Ag2Au2Zn (space group C2/c) | DFT-r2SCAN | optical dielectric constant (real part, 633 nm) -21 | imaginary relative permittivity (2nk) at 633 nm 6.2
Zr2Rh3Au (space group P-3m1) | DFT-r2SCAN | average volume per atom 16.6 A^3/atom
Sb3NS3 (space group P63/m) | r2SCAN+rVV10 | shortest Sb–N distance 2.04 Å | shortest Sb–S distance 2.58 Å
La5CuTi2O7S5 (space group Pnma) | DFT-r2SCAN | number of 3d electrons per titanium atom in filled states 2.0 | normalized first moment of the occupied Ti 3d projected density of states about the VBM -4.54 eV | number of 2p electrons per oxygen atom in filled states 4.8 | normalized first moment of the occupied O 2p projected density of states about the VBM -3.89 eV | number of 3p electrons per sulfur atom in filled states 4.7 | normalized first moment of the occupied S 3p projected density of states about the VBM -2.28 eV
MnFe3O5 (space group Cmcm) | r2SCAN+U | elastic constant C44 72.7 GPa | elastic constant C55 32.4 GPa | elastic constant C66 55.0 GPa
Cu2Au3Ge (space group P4/mmm) | DFT-r2SCAN (remark: elastically unstable) | elastic constant C11 152 GPa | elastic constant C12 120 GPa | elastic constant C13 123 GPa | elastic constant C33 127 GPa | elastic constant C44 -11.0 GPa | elastic constant C66 32.2 GPa
C10H16N2O4 (space group P21/c) | r2SCAN+rVV10 | average volume per atom 8.7 A^3/atom
BaNb7O9 (space group P4/mmm) | DFT-r2SCAN | L* 73 | CIE 1976 a* coordinate -2 | CIELAB b* 7 | metric chroma C*ab 7
FrHBrCl (space group Pm) | r2SCAN+rVV10 | electron effective mass at 18° from the normal to the ab plane 0.41 mₑ | electron effective mass along b 0.44 mₑ | electron effective mass at 18° from the a axis 0.47 mₑ
Pd2RuTe6 (space group Pnnm) | r2SCAN+rVV10 | number of 4d electrons per palladium atom in filled states 9.2 | occupied Pd 4d band center relative to the Fermi level -3.65 eV | number of 4d electrons per ruthenium atom in filled states 7.5 | occupied Ru 4d band center relative to the Fermi level -2.31 eV | number of 5s electrons per tellurium atom in filled states 1.8 | occupied Te 5s band center relative to the Fermi level -11.72 eV
CsTlUCl6 (space group P-31c) | r2SCAN+U | electron DOS mass mde 10 mₑ | effective conduction band density of states (300 K) 8.5e+20 cm^-3 | energy of the next same-spin conduction band above the lowest conduction band 0.00 eV | energy distance to the bottom of the conduction band of opposite spin 0.92 eV | effective mass (holes) 27 mₑ | density-of-states mass md* for holes 7.8 mₑ
Sr2PtHfO6 (space group Fm-3m) | DFT-r2SCAN | E(VB) − E(VB−1) 0.00 eV